| compound | space group | functional | density of states N(E) averaged over approximately EF ± 0.2 eV [states/eV per atom] |
|---|---|---|---|
| tetragonal Ag1 In2 Zn1 | P4mm, tetragonal | AM05 | 0.366 |